First-principles data

| formula | symmetry | case | method | remark | axial ⁹¹Zr hyperfine coupling b (A∥ = a + 2b) [MHz] |
|---|---|---|---|---|---|
| m-zirconium(IV) oxide | - | aluminum incorporated on the zirconium sublattice complexed with scandium incorporated on the zirconium sublattice (Al$_{Zr}$–Sc$_{Zr}$), charge -1, spin 1/2, about C1 symmetry, nucleus: Zr with 7 O at 2.06 to 2.31 Å, 4.01 Å from the atom with the most spin | r2SCAN on HSE06 geometries | this charge is never the stable one; the isotropic part lacks core polarization; in a test radical the isotropic part was over 25% off the all-electron value | -0.19 |
| HfZrO4 | Pc | La on Hf's site next to W on Hf's site, polar orthorhombic phase, Hf and Zr in alternate (001) planes, charge -1, spin 1, about C1 symmetry, nucleus: Zr with 7 O at 2.03 to 2.26 Å, 3.45 Å from the atom with the most spin | HSE | hardly checked against measurements for such a metal; the isotropic part lacks core polarization | -0.34 |